| formula | symmetry | case | theory | result |
|---|---|---|---|---|
| Ni₂AuSn₄(101̄1) slab | R3̄m, #166 | 10.9 Å slab | HSE06 | calculated band gap Eg 0.0 eV |
| LaIn₂Sn | P4/mmm, #123 | Zn(In) center, 1-in-16 replacement | r2SCAN | unit-cell parameter a 4.702 Å; c lattice constant 4.900 Å; doped-site bond distance d_avg, averaged over the 12 nearest neighbours 3.324 Å; change in average atomic volume -0.852 % |